LAK on r2SCAN geometries run on amorphous InGaZnO₄ generated with a cooling rate of 3 K/ps, In atom (bonded to 5 O; 3.98 Å from the defect) at an O vacancy holding one H (charge -1; as H on metal; the missing O was bonded to 1 Ga and 2 Zn; nearest metals Ga at 1.8 Å, Zn at 2.0 Å, Zn at 2.7 Å, Ga at 3.0 Å and Ga at 3.3 Å) (remark: such values missed their lab check, which had only other elements; a learned potential made the glass; metals trap two of the electrons, and in HSE06 such forms are almost never as stable as charge +1; includes a lasting rearrangement of the glass) finished: C_Q(¹¹⁵In) = 91 MHz